When neutral Zr_In (site 1 of 2) in tetragonal GaIn3Zr12 (P4/mmm, no. 123) (32-atom host supercell) is calculated with PBEsol, the DOS near E_F (about ±0.4 eV) is 1.009 states/eV per atom.
When hexagonal SnPdSc (P-62m, no. 189) is calculated with MS2, the DOS near E_F (about ±0.4 eV) is 0.375 states/eV per atom.
When a tetragonal Al5Ir4Ti(110) slab (P4/mmm, no. 123) (d_slab = 4.2 Å) is calculated with r2SCAN, the average nearest-neighbor distance ⟨d_NN⟩ is 2.553 Å, the film thickness measured between the outermost atomic centers is 2.155 Å and the shortest interatomic distance is 2.497 Å.
We ran PBEsol on CrAsTe (P213) and found that its frequency of the lowest Γ-point optical mode (negative values denote imaginary frequencies) is 82.99 cm^-1.